Calculated properties

At the r2SCAN meta-GGA level, a Ga atom (bonded to 4 O at 1.84 to 1.85 Å) in amorphous InGaZnO4 (defect-free, quenched sample 2) (remark: such values missed their lab check; a learned potential made the glass) shows a gallium-71 quadrupolar coupling C_Q of 11.2 MHz and an EFG asymmetry parameter η of 0.70.